Simulation summary

Formula & System & Functional & Remark & d33 piezoelectric coefficient [pm/V] & d31 piezoelectric coefficient [pm/V] & d15 piezoelectric coefficient [pm/V] & d33,f (clamped film, along c) [pm/V] \\
\hline
wurtzite Al0.67Sc0.33N containing 4.17 at.% boron relative to total cations & no applied stress, one SQS realization with cell contents Al30Sc16B2N48, uniformly poled (one domain) & GGA-PBEsol & the same calculation in r2SCAN+rVV10 missed its lab check & 34.2 & -12.3 & -2.4 & 16.41 \\